First-principles data

Compound	Symmetry	Case	Functional	Remark	Result
cubic C₃GeSi₄	P-43m, #215	-	LDA	without LO-TO splitting	top optical phonon 662 cm-1
orthorhombic AlBi₂O₆Ti	Amm2, #38	-2% uniaxial deformation along [010]	PBEsol	-	lattice constant a 7.774 Å; lattice constant b 5.369 Å; lattice constant c 5.619 Å; density 8.338 g/cm³; mean distance to the nearest neighbour 1.959 Å; shortest distance from O to its first shell of neighbours 1.868 Å
trigonal AlGaN₂	P3m1, #156	+1.5% [1-100] uniaxial strain, lateral dimensions fixed	PBEsol	-	energy relative to the unstrained cell 2.647 meV/atom; uniaxial stress, positive in tension 5.329 GPa
trigonal CoNiTe₂	P-3m1, #164	+2% uniaxial deformation along [0001]	r2SCAN	-	density of states within about 0.2 eV of the Fermi level 0.655 states/eV per atom; mean Fermi velocity 3.662 10⁵ m/s; energy relative to the unstrained cell 2.202 meV/atom; uniaxial stress, positive in tension 2.133 GPa
monoclinic GeNiPdSi	Pm, #6	-	MACE-MPA-0 (machine-learned potential)	-	volume 14.2 Å³/atom
orthorhombic B₄N₃Sb	Pmm2, #25	-	PBE+D3(BJ)	-	volume 13.3 Å³/atom
InAl3C3	P-6m2	+1.5% uniaxial strain along [1-100], other dimensions held	PBEsol	-	density of states within about 0.2 eV of the Fermi level 0.258 states/eV per atom; energy relative to the unstrained cell 1.955 meV/atom; uniaxial stress, positive in tension 3.193 GPa
orthorhombic BaO₆PbSrZr	Pmm2, #25	-	PBE	-	mean electron mass 0.34 m_e
hexagonal InNi₂	-	under 4 GPa pressure	PBE	-	change in volume -2.675 %
monoclinic GeNi₂Si	P2₁/m, #11	-	SevenNet-0 (machine-learned potential)	-	lowest optical phonon at the zone centre (negative if imaginary) 59.62 cm⁻¹
Li4TiO4	Cmcm	+6.75% shear strain between [001] and [010]	PBEsol	doubtful	hole mass (harmonic mean over directions) 2.323 m_e
tetragonal AlFeLa₂O₆	P4/mmm, #123	-	PBE	-	volume 11.3 Å³/atom
tetragonal Br₆Cs₂InLi	P4/mmm, #123	-	MACE-MPA-0 (machine-learned potential)	-	volume 37.8 Å³/atom
trigonal Ge₂Sc₂Te₅	P-3m1, #164	(11-20)-plane biaxial strain: -0.5%	rev-vdW-DF2	-	energy relative to the unstrained cell 0.408 meV/atom; mean in-plane stress, positive in tension -0.406 GPa
gamma-F₂Sn	-	-	HSE06@PBE	-	calculated smallest direct gap 4.724 eV
monoclinic CdO₆PbS₂	Pm, #6	(001)-plane biaxial strain: +1.5%	PBEsol	-	volume 13.7 Å³/atom